compound; space group; case; theory; mean outward shift of the defect site's first shell of neighbours [Å]; largest shift of a host atom [Å]
SnInTa6; Pm-3; neutral point defect V_{Sn}, 32 atoms per supercell; PBE; -0.087; 0.095